DFT results

Ag2Hg6BiSbO12 (space group R-3) by PBEsol → Hill-averaged shear modulus GH 17.20 GPa, Young's modulus (Voigt–Reuss–Hill average) 46.67 GPa, maximum zone-centre phonon frequency ω_max of the modelled cell 642.3 cm-1, polycrystalline longitudinal sound velocity 2.865 km/s
orthorhombic Ag₂Cu₇Al₃ (space group Imm2) by EAM (force field) → Hill-averaged shear modulus GH 23.54 GPa, Young's modulus (Voigt–Reuss–Hill average) 65.81 GPa, VRH Poisson's ratio 0.398, polycrystalline longitudinal sound velocity 4.399 km/s, vt (polycrystal) 1.811 km/s, Debye temperature from elastic wave velocities 251.4 K
Ge5Sb3 (space group Pm-3m) by PET-OMat-S (machine-learned potential) → Hill-averaged shear modulus GH 17.22 GPa, Young's modulus (Voigt–Reuss–Hill average) 45.72 GPa, maximum zone-centre phonon frequency ω_max of the modelled cell 130.7 cm-1, VRH Poisson's ratio 0.328, polycrystalline longitudinal sound velocity 3.235 km/s, vt (polycrystal) 1.637 km/s
monoclinic ordered Mg₀.₅Cd₀.₅Te₀.₂₅Se₀.₇₅ (space group C2) by MACE-MPA-0 (machine-learned potential) → Hill-averaged shear modulus GH 14.64 GPa, Young's modulus (Voigt–Reuss–Hill average) 39.10 GPa, maximum zone-centre phonon frequency ω_max of the modelled cell 252.8 cm-1, ΔH_mix relative to MgCdSe₂ (I4̄2d) and MgCdTe₂ (I4̄2d) 9.734 meV/atom, VRH Poisson's ratio 0.336, polycrystalline longitudinal sound velocity 3.674 km/s